Simulation summary

Calculations on Ta2V2GeSi7 (space group Imm2, no. 44) with PET-OMat-S (machine-learned potential) yield a bulk modulus B of 166 GPa.
Calculations on CdCl2 (space group Pnnm, no. 58) with DFT-LDA yield a bulk modulus B of 50 GPa.